| formula | system | method | remark | result |
|---|---|---|---|---|
| gas-phase reaction B(CF3)Cl2 → B(CF3)Cl + Cl | - | a collision-limit estimate on r2SCAN-D4//PBE0-D3(BJ) | not checked against measurements | log10 of the upper limit to the high-pressure-limit rate constant (s⁻¹) at 200 °C -37.7; log10 of the upper limit to the high-pressure-limit rate constant (s⁻¹) at 300 °C -28.1; log10 of the upper limit to the high-pressure-limit rate constant (s⁻¹) at 400 °C -21.4 |
| gas-phase reaction [Sc(tBu)3]2 → 2 Sc(tBu)3 | - | a collision-limit estimate on PBE0-D3(BJ) | not checked against measurements; the functionals disagree widely; a species has a lower, rearranged form; at the collision or kT/h limit | log10 of the upper limit to the high-pressure-limit rate constant (s⁻¹) at 400 °C 13.1 |
| the gas-phase reaction PH2(OH) → PH2 + OH | - | a collision-limit estimate on PBE0-D3(BJ) | not checked against measurements | log10 of the upper limit to the high-pressure-limit rate constant (s⁻¹) at 200 °C -22.0; log10 of the upper limit to the high-pressure-limit rate constant (s⁻¹) at 300 °C -15.1; log10 of the upper limit to the high-pressure-limit rate constant (s⁻¹) at 400 °C -10.2 |
| the gas-phase reaction InCl3(PH3) → InCl3 + PH3 | - | a collision-limit estimate on CCSD(T)//PBE0-D3(BJ) | not checked against measurements | log10 of the upper limit to the high-pressure-limit rate constant (s⁻¹) at 200 °C 9.6; log10 of the upper limit to the high-pressure-limit rate constant (s⁻¹) at 300 °C 10.9; log10 of the upper limit to the high-pressure-limit rate constant (s⁻¹) at 400 °C 11.8 |
| gas-phase reaction TeClBr → TeCl + Br | - | a collision-limit estimate on r2SCAN-D4//PBE0-D3(BJ) | not checked against measurements; spin-orbit coupling is treated only roughly | log10 of the upper limit to the high-pressure-limit rate constant (s⁻¹) at 200 °C -7.5; log10 of the upper limit to the high-pressure-limit rate constant (s⁻¹) at 300 °C -3.5; log10 of the upper limit to the high-pressure-limit rate constant (s⁻¹) at 400 °C -0.8 |
| gas-phase reaction [BaEt2]2 → 2 BaEt2 | - | a collision-limit estimate on ωB97M-V//PBE0-D3(BJ) | not checked against measurements | log10 of the upper limit to the high-pressure-limit rate constant (s⁻¹) at 200 °C -3.7; log10 of the upper limit to the high-pressure-limit rate constant (s⁻¹) at 300 °C 0.4; log10 of the upper limit to the high-pressure-limit rate constant (s⁻¹) at 400 °C 3.2 |
| gas-phase reaction GeH2(OH2) → GeH2 + H2O | - | a collision-limit estimate on ωB97M-V//PBE0-D3(BJ) | not checked against measurements | log10 of the upper limit to the high-pressure-limit rate constant (s⁻¹) at 200 °C 10.4; log10 of the upper limit to the high-pressure-limit rate constant (s⁻¹) at 300 °C 11.3; log10 of the upper limit to the high-pressure-limit rate constant (s⁻¹) at 400 °C 12.0 |
| gas-phase reaction ZnH(iBu) → ZnH + iBu | - | a collision-limit estimate on r2SCAN-D4//PBE0-D3(BJ) | not checked against measurements | log10 of the upper limit to the high-pressure-limit rate constant (s⁻¹) at 200 °C -11.0; log10 of the upper limit to the high-pressure-limit rate constant (s⁻¹) at 300 °C -5.9; log10 of the upper limit to the high-pressure-limit rate constant (s⁻¹) at 400 °C -2.2 |
| gas-phase reaction SbEt → Sb + Et | - | a collision-limit estimate on CCSD(T)//PBE0-D3(BJ) | not checked against measurements | log10 of the upper limit to the high-pressure-limit rate constant (s⁻¹) at 200 °C -3.9; log10 of the upper limit to the high-pressure-limit rate constant (s⁻¹) at 300 °C -0.3; log10 of the upper limit to the high-pressure-limit rate constant (s⁻¹) at 400 °C 2.2 |
| the gas-phase reaction MgI → Mg + I | - | a collision-limit estimate on ωB97M-V//PBE0-D3(BJ) | not checked against measurements | log10 of the upper limit to the high-pressure-limit rate constant (s⁻¹) at 200 °C -3.9; log10 of the upper limit to the high-pressure-limit rate constant (s⁻¹) at 300 °C -0.8; log10 of the upper limit to the high-pressure-limit rate constant (s⁻¹) at 400 °C 1.4 |
| gas-phase reaction [InH2(OiPr)]2 → 2 InH2(OiPr) | - | a collision-limit estimate on ωB97M(2)//PBE0-D3(BJ) | not checked against measurements | log10 of the upper limit to the high-pressure-limit rate constant (s⁻¹) at 200 °C -3.3; log10 of the upper limit to the high-pressure-limit rate constant (s⁻¹) at 300 °C 0.9; log10 of the upper limit to the high-pressure-limit rate constant (s⁻¹) at 400 °C 3.8 |
| the gas-phase reaction Sr(dmamp)2 → Sr(dmamp) + dmamp | dmamp: 1-dimethylamino-2-methyl-2-propoxo | a collision-limit estimate on ωB97M(2)//PBE0-D3(BJ) | not checked against measurements | log10 of the upper limit to the high-pressure-limit rate constant (s⁻¹) at 200 °C -26.1; log10 of the upper limit to the high-pressure-limit rate constant (s⁻¹) at 300 °C -17.8; log10 of the upper limit to the high-pressure-limit rate constant (s⁻¹) at 400 °C -12.0 |
| gas-phase reaction [In(NCO)3]2 → 2 In(NCO)3 | - | a collision-limit estimate on CCSD(T)//PBE0-D3(BJ) | not checked against measurements | log10 of the upper limit to the high-pressure-limit rate constant (s⁻¹) at 200 °C -1.2; log10 of the upper limit to the high-pressure-limit rate constant (s⁻¹) at 300 °C 2.2; log10 of the upper limit to the high-pressure-limit rate constant (s⁻¹) at 400 °C 4.7 |
| gas-phase reaction SiH3Br → SiH2Br + H | - | a collision-limit estimate on CCSD(T)//PBE0-D3(BJ) | not checked against measurements | log10 of the upper limit to the high-pressure-limit rate constant (s⁻¹) at 200 °C -24.9; log10 of the upper limit to the high-pressure-limit rate constant (s⁻¹) at 300 °C -17.5; log10 of the upper limit to the high-pressure-limit rate constant (s⁻¹) at 400 °C -12.3 |
| the gas-phase reaction Hf(NMe2)(OH)3 → Hf(OH)3 + NMe2 | - | a collision-limit estimate on PBE0-D3(BJ) | not checked against measurements | log10 of the upper limit to the high-pressure-limit rate constant (s⁻¹) at 200 °C -21.0; log10 of the upper limit to the high-pressure-limit rate constant (s⁻¹) at 300 °C -14.1; log10 of the upper limit to the high-pressure-limit rate constant (s⁻¹) at 400 °C -9.3 |
| gas-phase reaction ZnH(NMe2) → Zn(NMe2) + H | - | a collision-limit estimate on ωB97M-V//PBE0-D3(BJ) | not checked against measurements | log10 of the upper limit to the high-pressure-limit rate constant (s⁻¹) at 200 °C -21.3; log10 of the upper limit to the high-pressure-limit rate constant (s⁻¹) at 300 °C -14.6; log10 of the upper limit to the high-pressure-limit rate constant (s⁻¹) at 400 °C -9.9 |
| gas-phase reaction CF3I → CF3 + I | - | a collision-limit estimate on ωB97M-V//PBE0-D3(BJ) | not checked against measurements | log10 of the upper limit to the high-pressure-limit rate constant (s⁻¹) at 200 °C -7.1; log10 of the upper limit to the high-pressure-limit rate constant (s⁻¹) at 300 °C -2.9; log10 of the upper limit to the high-pressure-limit rate constant (s⁻¹) at 400 °C 0.0 |
| gas-phase reaction P(OH) → P + OH | - | a collision-limit estimate on ωB97M(2)//PBE0-D3(BJ) | not checked against measurements | log10 of the upper limit to the high-pressure-limit rate constant (s⁻¹) at 200 °C -24.4; log10 of the upper limit to the high-pressure-limit rate constant (s⁻¹) at 300 °C -17.4; log10 of the upper limit to the high-pressure-limit rate constant (s⁻¹) at 400 °C -12.5 |
| the gas-phase reaction WOF4 → WF4 + O | - | a collision-limit estimate on PBE0-D3(BJ) | not checked against measurements | log10 of the upper limit to the high-pressure-limit rate constant (s⁻¹) at 200 °C -58.0; log10 of the upper limit to the high-pressure-limit rate constant (s⁻¹) at 300 °C -44.8; log10 of the upper limit to the high-pressure-limit rate constant (s⁻¹) at 400 °C -35.5 |
| gas-phase reaction SnCl2(OMe2) → SnCl2 + Me2O | - | a collision-limit estimate on PBE0-D3(BJ) | not checked against measurements | log10 of the upper limit to the high-pressure-limit rate constant (s⁻¹) at 200 °C 10.2; log10 of the upper limit to the high-pressure-limit rate constant (s⁻¹) at 300 °C 11.5; log10 of the upper limit to the high-pressure-limit rate constant (s⁻¹) at 400 °C 12.3 |
| gas-phase reaction GaF3(C2H4) → GaF3 + C2H4 | - | a collision-limit estimate on ωB97M(2)//PBE0-D3(BJ) | not checked against measurements | log10 of the upper limit to the high-pressure-limit rate constant (s⁻¹) at 200 °C 9.1; log10 of the upper limit to the high-pressure-limit rate constant (s⁻¹) at 300 °C 10.4; log10 of the upper limit to the high-pressure-limit rate constant (s⁻¹) at 400 °C 11.3 |
| gas-phase reaction ScCp2(OEt) → ScCp2 + OEt | - | a collision-limit estimate on r2SCAN-D4//PBE0-D3(BJ) | not checked against measurements | log10 of the upper limit to the high-pressure-limit rate constant (s⁻¹) at 200 °C -26.7; log10 of the upper limit to the high-pressure-limit rate constant (s⁻¹) at 300 °C -18.6; log10 of the upper limit to the high-pressure-limit rate constant (s⁻¹) at 400 °C -12.8 |
| gas-phase reaction Zn(NMe2)(OiPr) → Zn(OiPr) + NMe2 | - | a collision-limit estimate on CCSD(T)//PBE0-D3(BJ) | not checked against measurements | log10 of the upper limit to the high-pressure-limit rate constant (s⁻¹) at 200 °C -14.0; log10 of the upper limit to the high-pressure-limit rate constant (s⁻¹) at 300 °C -8.2; log10 of the upper limit to the high-pressure-limit rate constant (s⁻¹) at 400 °C -4.2 |
| gas-phase reaction NbF4(NHtBu) → NbF4 + NHtBu | - | a collision-limit estimate on CCSD(T)//PBE0-D3(BJ) | not checked against measurements | log10 of the upper limit to the high-pressure-limit rate constant (s⁻¹) at 200 °C -16.7; log10 of the upper limit to the high-pressure-limit rate constant (s⁻¹) at 300 °C -10.3; log10 of the upper limit to the high-pressure-limit rate constant (s⁻¹) at 400 °C -5.7 |
| gas-phase reaction [LaH3]2 → 2 LaH3 | - | a collision-limit estimate on ωB97M(2)//PBE0-D3(BJ) | not checked against measurements | log10 of the upper limit to the high-pressure-limit rate constant (s⁻¹) at 200 °C -14.7; log10 of the upper limit to the high-pressure-limit rate constant (s⁻¹) at 300 °C -8.8; log10 of the upper limit to the high-pressure-limit rate constant (s⁻¹) at 400 °C -4.7 |
| the gas-phase reaction Mo(CO)5(CNMe) → Mo(CO)4(CNMe) + CO | CNMe: methyl isocyanide | a collision-limit estimate on CCSD(T)//PBE0-D3(BJ) | not checked against measurements | log10 of the upper limit to the high-pressure-limit rate constant (s⁻¹) at 200 °C 1.8; log10 of the upper limit to the high-pressure-limit rate constant (s⁻¹) at 300 °C 4.9; log10 of the upper limit to the high-pressure-limit rate constant (s⁻¹) at 400 °C 7.0 |
| the gas-phase reaction SI2 → SI + I | - | a collision-limit estimate on ωB97M(2)//PBE0-D3(BJ) | not checked against measurements; spin-orbit coupling is treated only roughly | log10 of the upper limit to the high-pressure-limit rate constant (s⁻¹) at 200 °C -1.2; log10 of the upper limit to the high-pressure-limit rate constant (s⁻¹) at 300 °C 1.8; log10 of the upper limit to the high-pressure-limit rate constant (s⁻¹) at 400 °C 3.8 |
| gas-phase reaction In(iPr-amd) → In + iPr-amd | iPr-amd: N,N'-diisopropylacetamidinato | a collision-limit estimate on PBE0-D3(BJ) | not checked against measurements; spin-orbit coupling is treated only roughly | log10 of the upper limit to the high-pressure-limit rate constant (s⁻¹) at 200 °C -17.3; log10 of the upper limit to the high-pressure-limit rate constant (s⁻¹) at 300 °C -11.4; log10 of the upper limit to the high-pressure-limit rate constant (s⁻¹) at 400 °C -7.2 |
| the gas-phase reaction SbMe2(iPr) → SbMe2 + iPr | - | a collision-limit estimate on CCSD(T)//PBE0-D3(BJ) | not checked against measurements | log10 of the upper limit to the high-pressure-limit rate constant (s⁻¹) at 200 °C -5.5; log10 of the upper limit to the high-pressure-limit rate constant (s⁻¹) at 300 °C -1.1; log10 of the upper limit to the high-pressure-limit rate constant (s⁻¹) at 400 °C 2.0 |
| gas-phase reaction Al(NH2)2(NMe2) → Al(NH2)2 + NMe2 | - | a collision-limit estimate on CCSD(T)//PBE0-D3(BJ) | not checked against measurements | log10 of the upper limit to the high-pressure-limit rate constant (s⁻¹) at 200 °C -23.7; log10 of the upper limit to the high-pressure-limit rate constant (s⁻¹) at 300 °C -16.2; log10 of the upper limit to the high-pressure-limit rate constant (s⁻¹) at 400 °C -11.0 |
| the gas-phase reaction SeMeCl → SeCl + Me | - | a collision-limit estimate on r2SCAN-D4//PBE0-D3(BJ) | not checked against measurements | log10 of the upper limit to the high-pressure-limit rate constant (s⁻¹) at 200 °C -9.2; log10 of the upper limit to the high-pressure-limit rate constant (s⁻¹) at 300 °C -4.6; log10 of the upper limit to the high-pressure-limit rate constant (s⁻¹) at 400 °C -1.4 |
| gas-phase reaction Si(CF3)(NMe2)3 → Si(CF3)(NMe2)2 + NMe2 | - | a collision-limit estimate on r2SCAN-D4//PBE0-D3(BJ) | not checked against measurements | log10 of the upper limit to the high-pressure-limit rate constant (s⁻¹) at 200 °C -21.0; log10 of the upper limit to the high-pressure-limit rate constant (s⁻¹) at 300 °C -13.8; log10 of the upper limit to the high-pressure-limit rate constant (s⁻¹) at 400 °C -8.8 |